DFT results

GeSiO4 [P2_1, no. 4], (0 0 1) surface, slab thickness = 7.0 Å by PBE+D3(BJ) => conduction band minimum below the vacuum level 5.08 eV
KAgBr2 [P-3m1], (10-10) surface, 14.7 Å film by HSE06@PBE => conduction band minimum below the vacuum level 3.07 eV
α-PbF2 [Pnma], (010) surface, 9.6 Å film by LAK => conduction band minimum below the vacuum level 1.59 eV
MgO, thin film exposing the (110) face, around 10 angstroms thick, outermost magnesium swapped out for zinc by PBE => conduction band minimum below the vacuum level 4.50 eV